{"formula": "Sn₄Cu₂Ni", "sg": "R3̄m", "case": "(101̄1)-oriented surface, 10.8 Å thin film", "xc": "PET-OMat-S (machine-learned potential)", "surface energy [J/m²]": 0.62}
{"formula": "BaZrIr", "sg": "P4/nmm", "case": "(100) surface, 7.0 Å film", "xc": "hybrid DFT (HSE06)", "remark": "doubtful: it includes the strain energy of another functional's geometry", "surface energy [J/m²]": 1.06}
{"formula": "HfNiSi", "sg": "R-3m", "case": "(10-11) surface, 3.5 Å film", "xc": "MACE-MPA-0 (machine-learned potential)", "surface energy [J/m²]": 1.63}
{"formula": "RuTa₂Si₂", "sg": "C2/m", "case": "(0 0 1)-oriented surface, 7.9 Å thin film", "xc": "hybrid DFT (HSE06)", "remark": "doubtful: it includes the strain energy of another functional's geometry", "surface energy [J/m²]": 2.86}
{"formula": "Ir3CoSi2", "sg": "Pmc21", "case": "(110) surface, 6.9 Å film", "xc": "HSEsol", "remark": "doubtful: it includes the strain energy of another functional's geometry", "surface energy [J/m²]": 2.68}
{"formula": "Ga₂PdIrLa", "sg": "P4/nmm", "case": "(1 0 0)-oriented surface, 8.5 Å thin film", "xc": "PET-OMAD-S (machine-learned potential)", "surface energy [J/m²]": 1.08}
{"formula": "Ir₅Ti₄Sc", "sg": "P4/mmm", "case": "(1 1 0)-oriented surface, 8.3 Å thin film", "xc": "DFT (LDA)", "remark": "doubtful: it includes the strain energy of another functional's geometry", "surface energy [J/m²]": 2.80}
{"formula": "ZnPt₂SrGe", "sg": "I4̄m2", "case": "(1 0 0)-oriented surface, 6.5 Å thin film", "xc": "DFT (r2SCAN)", "surface energy [J/m²]": 1.00}
{"formula": "MoTa₃", "sg": "Fm3̄m", "case": "(1 1 0)-oriented surface, 9.2 Å thin film", "xc": "vdW-DF3-opt2", "remark": "doubtful: it includes the strain energy of another functional's geometry", "surface energy [J/m²]": 2.72}
{"formula": "SnSrS₂", "sg": "Cm", "case": "(0 1 0)-oriented surface, 8.8 Å thin film", "xc": "MACE-MPA-0 (machine-learned potential)", "surface energy [J/m²]": 0.27}
{"formula": "SrRh2Bi2", "sg": "P21/m", "case": "(100) surface, 9.6 Å film", "xc": "hybrid DFT (HSE06)", "remark": "doubtful: it includes the strain energy of another functional's geometry", "surface energy [J/m²]": 0.65}
{"formula": "NbSiC2", "sg": "Pmn21", "case": "(100) surface, 6.3 Å film", "xc": "hybrid DFT (HSE06)", "remark": "doubtful: it includes the strain energy of another functional's geometry", "surface energy [J/m²]": 1.94}
{"formula": "RhAsTe", "sg": "Pca2₁", "case": "(0 1 0)-oriented surface, 12.3 Å thin film", "xc": "PET-OMAD-S+D3(BJ) (machine-learned potential)", "surface energy [J/m²]": 1.40}
{"formula": "GaMg₂", "sg": "P6₃/mmc", "case": "(0001)-oriented surface, 21.6 Å thin film", "xc": "WC", "remark": "doubtful: it includes the strain energy of another functional's geometry", "surface energy [J/m²]": 0.64}
{"formula": "dipotassium hexafluorozirconate", "sg": "C2/c", "case": "(1 1 0)-oriented surface, 11.3 Å thin film", "xc": "r2SCAN+SOC", "surface energy [J/m²]": 0.35}
{"formula": "Zr₄HfN", "sg": "P1̄", "case": "(1 1 0)-oriented surface, 7.4 Å thin film", "xc": "DFT-PBEsol", "surface energy [J/m²]": 1.94}
{"formula": "Ag₂ScY₃", "sg": "P4/mmm", "case": "(1 1 0)-oriented surface, 10.1 Å thin film", "xc": "DFT (r2SCAN)", "surface energy [J/m²]": 1.03}
{"formula": "zirconium(IV) telluride", "sg": "C2/m", "case": "(0 1 0)-oriented surface, 7.7 Å thin film", "xc": "PET-OMAD-S (machine-learned potential)", "surface energy [J/m²]": 0.93}
{"formula": "ZnAgSr₂", "sg": "P4/mmm", "case": "(1 1 0)-oriented surface, 8.2 Å thin film", "xc": "hybrid DFT (HSE06)", "remark": "doubtful: it includes the strain energy of another functional's geometry", "surface energy [J/m²]": 0.52}
{"formula": "Zn₂LaMg₂", "sg": "I4/mmm", "case": "(1 0 0)-oriented surface, 6.5 Å thin film", "xc": "DFT (r2SCAN)", "surface energy [J/m²]": 1.00}
{"formula": "AgScTe₂", "sg": "R3m", "case": "(112̄0)-oriented surface, 8.4 Å thin film", "xc": "HISS+SOC", "remark": "doubtful: it includes the strain energy of another functional's geometry", "surface energy [J/m²]": 0.39}
{"formula": "Al₅NiCo₄", "sg": "P4/mmm", "case": "(1 1 0)-oriented surface, 8.0 Å thin film", "xc": "hybrid DFT (HSE06)", "remark": "doubtful: it includes the strain energy of another functional's geometry", "surface energy [J/m²]": 2.28}
{"formula": "Zn₂IrMg", "sg": "I4̄m2", "case": "(1 0 0)-oriented surface, 5.6 Å thin film", "xc": "DFT (r2SCAN)", "surface energy [J/m²]": 1.46}
{"formula": "Mo₃Nb₂", "sg": "R3̄m", "case": "(0001)-oriented surface, 9.2 Å thin film", "xc": "hybrid DFT (HSE06)", "remark": "doubtful: it includes the strain energy of another functional's geometry", "surface energy [J/m²]": 3.62}
{"formula": "RhTi₂", "sg": "Cmcm", "case": "(0 0 1)-oriented surface, 4.3 Å thin film", "xc": "r2SCAN+D3(BJ)-ATM", "remark": "doubtful: it includes the strain energy of another functional's geometry", "surface energy [J/m²]": 2.20}
{"formula": "CuAg₄", "sg": "P4/nmm", "case": "(1 0 0)-oriented surface, 5.7 Å thin film", "xc": "PET-MAD-S 1.6 (machine-learned potential)", "remark": "doubtful: the cells may differ in a second way, such as a distortion that only some of them made, so their differences needn't come from the stated change", "surface energy [J/m²]": 1.16}
{"formula": "ZnCs₄As₂", "sg": "R3̄m", "case": "(112̄0)-oriented surface, 9.2 Å thin film", "xc": "optB88-vdW", "remark": "doubtful: it includes the strain energy of another functional's geometry", "surface energy [J/m²]": 0.37}
{"formula": "Zn₂CuAg", "sg": "R3̄m", "case": "(112̄0)-oriented surface, 8.2 Å thin film", "xc": "SOGGA", "remark": "doubtful: it includes the strain energy of another functional's geometry", "surface energy [J/m²]": 1.35}
{"formula": "CrCu8", "sg": "I4/mmm", "case": "(001) surface, 5.4 Å film", "xc": "HSEsol", "remark": "doubtful: it includes the strain energy of another functional's geometry", "surface energy [J/m²]": 1.59}
{"formula": "Ir₅Ru₄V₄", "sg": "I4/m", "case": "(1 0 0)-oriented surface, 14.5 Å thin film", "xc": "DFT-PBEsol", "surface energy [J/m²]": 3.50}
{"formula": "Ag₃Au₄Pd", "sg": "I4/mmm", "case": "(1 0 0)-oriented surface, 6.1 Å thin film", "xc": "vdW-DF-cx", "remark": "doubtful: it includes the strain energy of another functional's geometry", "surface energy [J/m²]": 1.53}
{"formula": "AlPtLaSi₂", "sg": "I4mm", "case": "(1 0 0)-oriented surface, 13.0 Å thin film", "xc": "DFT (r2SCAN)", "surface energy [J/m²]": 1.05}